Simulation summary

[DFT-r2SCAN] Ni2RhSb (I-4m2, tetragonal): calculated SOC-corrected band gap = 0.00 eV
[DFT-HSE06] C2H6CoO6 (P21/c): calculated smallest direct gap = 4.71 eV